Computed values

NiAs-type NbS (space group P6$_{3}$/mmc); r2SCAN; NN Nb–S separation 2.52 Å